We ran DFT-PBEsol on La₂RhSe (R-3m) and found that its bulk modulus B0 is 73 GPa.
We ran HSE03 on LaZnPO (R-3m) and found that its bulk modulus B0 is 97 GPa.